DFT results

B20 RuGe in P213 by PBEsol => average volume per atom 14.5 A^3/atom